DFT results

Q: What does DFT-HSE06 give for the O-site F dopant in amorphous InGaZnO (In/Ga/Zn = 1/3/2) (on a host O site, original nearest neighbours Ga (1.86 Å), Ga (1.89 Å) and In (2.19 Å)) (remark: a learned potential made the glass; not checked against measurements; one site in one model)?
A: The Fermi level, counted upwards from the conduction band minimum, at which the ion takes two electrons and parts into a neutral O vacancy and a distant ion (charge +1) is 0.42 eV.

Q: What does LAK on r2SCAN geometries give for an H atom (of a hydroxyl; nearest O at 0.988 and 1.70 Å; its O has Zn at 2.04 Å (which has 4 O), Ga at 2.07 Å (5 O), Zn at 2.31 Å (4 O)) at interstitial H (charge -1; as a hydroxyl; nearest metals Zn at 2.4 Å, Ga at 2.6 Å, Zn at 2.6 Å, Ga at 2.7 Å and Zn at 2.8 Å) in amorphous In-Ga-Zn oxide (In:Ga:Zn = 1:1:4) (remark: such values missed their lab check, which had only other elements; a learned potential made the glass; the structure isn't a minimum in HSE06; it may ionize in a larger cell; metals trap two of the electrons, and in HSE06 such forms are almost never as stable as charge +1; includes a lasting rearrangement of the glass)?
A: The ²H quadrupole coupling constant C_Q is 0.218 MHz and the asymmetry η_Q of the quadrupole coupling tensor is 0.06.